Calculated properties

- initially bare Si(100), with buckled dimers (p(2×2)), then modified (added H: 13.5 per nm²), recoil ejection of SiH3 from the surface, kick along the outward normal to the group SiH3 as a whole, which has 1 Si-Si bond to the surface and whose Si lies 0.90 Å below the highest atom, 1.18 nm² cell at 0 K: r2SCAN+rVV10 on r2SCAN geometries (remark: the same calculation in r2SCAN missed its lab check on differences between elements' cohesive energies) rigid separation energy of neutral SiH3 from the surface (no atoms relaxed) 3.08 eV